Simulation summary

| Crystal | Case | Functional | Remark | Se 3d5/2 core-level binding energy (CLBE, Fermi-level reference, aligned to one measured peak) [eV] |
|---|---|---|---|---|
| clean NiAl(110) surface | Se atom (bonded to 2 Ni and 2 Al of the surface) of reacted H2Se (split into Se (on Al and Ni) and 2 × H (on Ni)), adsorbate coverage of 1.08 per nm² | r2SCAN ΔSCF on r2SCAN+rVV10 geometries | its lab check passed, but had no case like this; its calibration, in a metal, may not carry over; other products may be lower | 53.99 |